Computed values

When Dy<sub>2</sub>Ni<sub>2</sub>Al [Immm] is calculated with r2SCAN (remark: 4f moments left out), the magnetic moment per atom is 0.00 μ_B/atom.
We ran r2SCAN on Ba<sub>4</sub>Pd<sub>5</sub>P<sub>3</sub> [P1] and found that its formation energy from the elements is -0.92 eV per atom.
We ran r2SCAN+rVV10 on CsPaO<sub>3</sub> [Cmmm] and found that its bulk modulus is 105 GPa, its shear modulus is 39 GPa and its Young's modulus (Y) is 105 GPa.
When GdPd<sub>2</sub>Cu<sub>3</sub> [Imm2] is calculated with r2SCAN, the theoretical density is 9.83 g/cm^3, the E<sub>compound</sub> − E<sub>competing</sub> phases is 47 meV per atom, the cohesive energy (E<sub>coh</sub>) is 4.38 eV per atom and the N(E<sub>F</sub>) is 0.26 per eV per atom.
We ran r2SCAN on WO<sub>3</sub> (tungstic oxide) [P31m] and found that its magnetic moment per atom is 0.00 μ_B/atom.
When CoIrCl<sub>6</sub> [F222] is calculated with r2SCAN+rVV10, the magnetic moment per atom is 0.00 μ_B/atom.
We ran r2SCAN on YCuSe<sub>2</sub> [C2/m] and found that its formation energy from the elements is -1.43 eV per atom.
When C: diamond with 1 S, 2 Si and 1 H added, and 3 C removed, in charge state −1, structure 457a9f is calculated with PBEsol, the E<sub>rel</sub> (start = 0) is -0.87 eV.